First-principles data

Q: What does DFT (r2SCAN) give for trigonal Sc3Mg2SbO9 (space group P3c1)?
A: The magnetic moment is 0.00 μB per atom.

Q: What does DFT (r2SCAN) give for triclinic NbSiSe4Br4 (space group P-1)?
A: The magnetic moment is 0.00 μB per atom.

Q: What does r²SCAN+rVV10 give for Th2Cd (space group I4/mcm)?
A: The magnetic moment is 0.00 μB per atom.

Q: What does DFT (PBE) give for tetragonal potassium vanadium oxide (KVO2) (space group I-42d)?
A: The magnetic moment is 0.50 μB per atom.

Task: estimate the HSEsol result for trigonal SnBa2Br3Cl3 (space group P31m).
Answer: magnetic moment 0.00 μB per atom

Q: What does r²SCAN+rVV10 give for MnRhAs (space group P-62m)?
A: The magnetic moment is 0.00 μB per atom.

Task: estimate the DFT (r2SCAN) result for tetragonal lanthanum zirconium titanium antimonide (La2ZrTiSb2) (space group P-4m2).
Answer: magnetic moment 0.13 μB per atom

Task: estimate the r²SCAN+U result for NbV2O6 (space group Pc).
Answer: magnetic moment 0.33 μB per atom

Q: What does DFT (PBE) give for monoclinic potassium barium osmium oxide (K2BaOsO6) (space group P21/c)?
A: The magnetic moment is 0.00 μB per atom.

Task: estimate the DFT (r2SCAN) result for monoclinic KNiSe2H (space group P21/m).
Answer: magnetic moment 0.00 μB per atom

Q: What does r²SCAN+rVV10 give for cubic RhAcPo (space group F-43m)?
A: The magnetic moment is 0.00 μB per atom.

Q: What does DFT (PBE) give for orthorhombic ScPrO3 (remark: 4f moments left out)?
A: The magnetic moment is 0.00 μB per atom.

Q: What does DFT (r2SCAN) give for monoclinic copper manganese oxide (CuMn4O8) (space group Cm)?
A: The magnetic moment is 0.00 μB per atom.

Task: estimate the DFT (r2SCAN) result for rhombohedral sodium copper manganese telluride (NaCuMnTe2) (space group R3m).
Answer: magnetic moment 0.00 μB per atom

Q: What does DFT (r2SCAN) give for orthorhombic YMnIn intermetallic (space group Amm2) (remark: the magnetic order is undecided)?
A: The magnetic moment is 0.33 μB per atom.

Q: What does r²SCAN0 give for CrVO4-type InPO4?
A: The magnetic moment is 0.00 μB per atom.